CdAgRhH6 (F-43m) by optB88-vdW => theoretical E_gap 2.16 eV
Ba2AuN (R3m) by mTASK => effective mass of electrons 0.45 m0
ScZr4Cu (P4/mmm) by r²SCAN => cell volume per atom 21.5 Å3/atom
LiTiPtTl (F-43m) by PBEsol => cell volume per atom 16.0 Å3/atom
HfNb5Pd2 (Immm), +2% biaxial strain in the (100) plane by r2SCAN+SOC => cell volume per atom 17.7 Å3/atom
Ti3ReNi2 (P4/mmm) by r²SCAN => average DOS within approximately ±0.4 eV of the Fermi level 0.934 states/eV per atom, frequency of the highest optical mode at Γ in the computed cell 310.3 cm-1
ScRhNiCu (F-43m) by WC (remark: doubtful: the average over energy may be far from the value at the Fermi level itself, and can even change the other way) => average DOS within approximately ±0.2 eV of the Fermi level 0.633 states/eV per atom
CaLiLuIn (F-43m) by HSE06 => ΔE_f -0.30 eV per atom